First-principles data

With HSE06, we obtain for a titanium antisite on the bismuth site (Ti_Bi) in monoclinic bismuth titanate (position 2a, x/a = 0.45, y/b = 0.25, z/c = 0.74) a trap level Et − Ev (0/1+) of 2.64 eV and a trap depth Ec − Et (0/1+) of 1.19 eV. With PBE0, we obtain for a vacancy of O next to a vacancy of O in cubic Y2O3 (space group Ia-3) a trap level Et − Ev (3+/4+) of 2.86 eV, a trap level Et − Ev (2+/3+) of 3.10 eV, a trap level Et − Ev (1+/2+) of 4.04 eV, a trap level Et − Ev (0/1+) of 4.96 eV and a trap level Et − Ev (1-/0) of 5.61 eV. Calculations on interstitial H in Sn7GeO16 (space group Immm) with r2SCAN with HSE06 band edges yield a trap level Et − Ev (0/1+) of 2.81 eV and a trap depth Ec − Et (0/1+) of 0.02 eV. Calculations on a niobium vacancy (V_Nb) in fergusonite lanthanum niobate with r2SCAN with HSE06 band edges yield a trap level Et − Ev (2+/3+) of 0.39 eV, a trap depth Ec − Et (2+/3+) of 4.97 eV, a trap level Et − Ev (1-/0) of 2.15 eV, a trap depth Ec − Et (1-/0) of 3.22 eV, a trap level Et − Ev (5-/1-) of 2.42 eV and a trap depth Ec − Et (5-/1-) of 2.95 eV. Calculations on C on Ga's site next to S on N's site in wurtzite GaN (space group P63mc) with HSE06 yield a trap level Et − Ev (1+/2+) of 2.48 eV and a trap depth Ec − Et (1+/2+) of 0.71 eV. Calculations on Li on Ca's site in CaSnO3 (space group Pnma) with HSE06 yield a trap level Et − Ev (1-/0) of 0.81 eV and a trap depth Ec − Et (1-/0) of 3.37 eV. Calculations on a substitutional aluminum impurity at the beryllium site (Al_Be) in monoclinic LiBeN (lithium beryllium nitride) (space group P2_1/c, monoclinic) with HSE06 yield a trap level Et − Ev (0/1+) of 2.91 eV, a trap depth Ec − Et (0/1+) of 0.99 eV, a trap level Et − Ev (1-/0) of 3.26 eV and a trap depth Ec − Et (1-/0) of 0.63 eV. Calculations on interstitial sulfur (S_i) in orthorhombic silver indium sulfide with r2SCAN with HSE06 band edges yield a trap level Et − Ev (0/1+) of 0.45 eV and a trap depth Ec − Et (0/1+) of 1.15 eV. With r2SCAN with HSE06 band edges, we obtain for a substitutional europium impurity at the barium site (Eu_Ba) in trigonal BaNbO6Sb (space group P-31c, trigonal) a trap level Et − Ev (0/1+) of 2.53 eV and a trap depth Ec − Et (0/1+) of 1.68 eV. Calculations on an indium vacancy (V_In) in monoclinic RbIn5S8 (rubidium indium sulfide) (space group C2/m, monoclinic) (Wyckoff site 4i, x = 0.15, y = 0, z = 0.42) with r2SCAN with HSE06 band edges (remark: further charges may be stable) yield a trap level Et − Ev (1+/3+) of 0.81 eV, a trap depth Ec − Et (1+/3+) of 1.52 eV, a trap level Et − Ev (3-/1+) of 1.44 eV and a trap depth Ec − Et (3-/1+) of 0.89 eV. With HSE06, we obtain for a cobalt antisite on the yttrium site (Co_Y) in monoclinic YCo3O6 (yttrium cobalt oxide) (space group C2/m, monoclinic) (remark: further charges may be stable) a trap level Et − Ev (1-/0) of 0.47 eV, a trap depth Ec − Et (1-/0) of 3.70 eV, a trap level Et − Ev (2-/1-) of 4.03 eV and a trap depth Ec − Et (2-/1-) of 0.14 eV. With HSE06, we obtain for an arsenic vacancy (V_As) in tetragonal arsenic pentoxide (position 4a, x/a = 0.1, y/b = 0.1, z/c = 0) a trap level Et − Ev (1+/3+) of 1.03 eV, a trap depth Ec − Et (1+/3+) of 2.65 eV, a trap level Et − Ev (0/1+) of 1.95 eV, a trap depth Ec − Et (0/1+) of 1.74 eV, a trap level Et − Ev (1-/0) of 2.30 eV and a trap depth Ec − Et (1-/0) of 1.39 eV. With HSE06, we obtain for a hydrogen interstitial (H_i) in monoclinic Mg2NbN3 (magnesium niobium nitride) (space group C2/c, monoclinic) a trap level Et − Ev (1-/1+) of 2.00 eV and a trap depth Ec − Et (1-/1+) of 0.30 eV. With r2SCAN with HSE06 band edges, we obtain for interstitial H in AlSiO3 (space group P-31m) a trap level Et − Ev (1-/1+) of 3.68 eV and a trap depth Ec − Et (1-/1+) of 3.13 eV. Calculations on Sc vacancy in Sr2BiScO6 (space group P21/c) with r2SCAN with HSE06 band edges yield a trap level Et − Ev (2+/3+) of 0.54 eV, a trap depth Ec − Et (2+/3+) of 3.15 eV, a trap level Et − Ev (1+/2+) of 1.06 eV, a trap depth Ec − Et (1+/2+) of 2.64 eV, a trap level Et − Ev (0/1+) of 1.53 eV and a trap depth Ec − Et (0/1+) of 2.17 eV. With HSE06, we obtain for a chlorine antisite on the oxygen site (Cl_O) in hexagonal calcium hydroxychloride (space group P6_3mc, hexagonal) a trap level Et − Ev (1-/1+) of 4.29 eV and a trap depth Ec − Et (1-/1+) of 2.61 eV.